Calculated properties

BiAuCa (F-43m) was studied in r²SCAN+rVV10, where its interband ε2 (0.5 eV) equals 17, its interband ε2 (0.75 eV) equals 14, its interband ε2 (1 eV) equals 13, its interband ε2 (1.25 eV) equals 15, its interband ε2 (1.5 eV) equals 18 and its interband ε2 (2 eV) equals 19.
Within DFT-r2SCAN, Zn8Ca3 (Immm) is found to have a mean Bader basin volume (Ca) of 14.7 Å³ and a mean Bader basin volume (Zn) of 22.4 Å³.
Within DFT-r2SCAN, Ga3V7H2 (Cmmm) is found to have a states at the Fermi level per eV per atom of its element (V 3d) of 0.73, a states at the Fermi level per eV per atom of its element (Ga 4s) of 0.012, a states at the Fermi level per eV per atom of its element (Ga 4p) of 0.13 and a states at the Fermi level per eV per atom of its element (H 1s) of 0.003.
BeCuF5 (C2/c) was studied in DFT-r2SCAN, where its net magnetic moment equals 0.00 μB per atom.